DFT results

1. Ga at the Σ5 symmetric tilt grain boundary on the (310) plane with [001] tilt axis in fcc Al, one solute atom per 1.01 nm²: PBEsol (remark: the same calculation in r2SCAN missed its lab check) impurity segregation energy from substitutional solution in bulk aluminum, energetically most favourable site (negative if bound) -0.18 eV